Calculated properties

| Formula | Symmetry | Case | Theory | Remark | Result |
|---|---|---|---|---|---|
| Cs3PS3 | R3m | +0.75% uniaxial strain along [1-100] | BLYP | doubtful: it relaxed to a cell whose proportions differ from the given one's by over 8% | energy relative to the unstrained structure 0.006 meV atom⁻¹; uniaxial stress (+ tensile, − compressive) 0.034 GPa |
| CdCrF6 | No. 148 | in the unit cell of ZnCrF6 | PET-OMat-S (machine-learned potential) | without LO-TO splitting | highest optical phonon frequency at Γ 615 cm-1 |
| Ba2IrPtO6 | Fm-3m | - | SCAN | not the ground state; doubtful: a missing or small moment may come from starting with too little spin, or none | largest local spin magnetic moment μ_spin 0.000 μB |
| GaVO4 (gallium vanadate) | No. 216 | - | HSE06 | doubtful | m_e* 5.10 m₀ |
| KCd2InTe4 | No. 121 | - | r²SCAN+D3(BJ)-ATM | - | harmonic average of the effective mass of holes over crystal directions 0.389 m₀ |
| Na6TePo2 | No. 71 | - | optB88-vdW | - | formation energy from the elements -0.88 eV per atom |
| CuAl2-type In2Cu | - | - | MACE-MPA-0 (machine-learned potential) | - | frequency of the lowest Γ-point optical mode (negative values denote imaginary frequencies) 60.81 cm-1 |
| InGa4Sb5 | No. 44 | - | r2SCAN | doubtful: the gap is so narrow that the bands may be inverted | harmonic average of the effective mass of holes over crystal directions 0.045 m₀ |
| PdAgZn2 | No. 225 | - | WC | - | cell volume per atom 14.5 A^3/atom |
| ScNbIn | No. 107 | - | PET-OMat-S (machine-learned potential) | - | formation energy from the elements -0.04 eV per atom |
| Cd2Sc2O5 | No. 160 | - | r2SCAN | - | density 5.225 g/cc; ⟨d_NN⟩ 2.123 Å; cell parameter a 3.440 Å; cell length c 36.72 Å; average Sc-site bond length (first coordination sphere) 2.127 Å |
| CdBe6S7 | No. 160 | - | PBEsol | - | frequency of the lowest Γ-point optical mode (negative values denote imaginary frequencies) 43.40 cm-1 |
| Lu2Sc2S4BrCl3 | No. 42 | - | PET-OMAD-S+D3(BJ) (machine-learned potential) | - | largest normal-mode wavenumber at the simulation cell's Brillouin-zone center 331.0 cm-1; mixing enthalpy with respect to Pmm2 LuScS2Br2 and Pmm2 LuScS2Cl2 1.504 meV atom⁻¹ |
| MgGaTlSe2Te2 | No. 5 | - | r2SCAN | - | cell volume per atom 31.0 A^3/atom |
| In2Ga4P3Sb3 | No. 156 | in the unit cell of In2Ga4As3Sb3 | PBEsol | without LO-TO splitting | highest optical phonon frequency at Γ 326 cm-1 |
| Mo2BSn | No. 194 | - | PET-OMat-S (machine-learned potential) | - | formation energy from the elements -0.13 eV per atom |